Cs2CaCdI6 in P-3m1, no. 164 by GW (G₀W₀@r²SCAN) → calculated band gap E_g 4.41 eV